Simulation summary

α-ClCs in Pm3̄m, #221 | DFT-LDA | second-order elastic constant C33: 44.4 GPa | second-order elastic constant C44: 13.8 GPa | second-order elastic constant C66: 13.8 GPa [expt.: C44 8 GPa (single crystal, 293 K, ultrasonic)]